| Formula | Functional | Cell volume per atom [Å^3/atom] |
|---|---|---|
| B3 BeS | revPBE+D3 | 14 |